Simulation summary

Sc6Al2O in Fm-3m, No. 225 by hybrid DFT (HSE06) -> density of states within about 0.4 eV of the Fermi level 0.788 states/eV per atom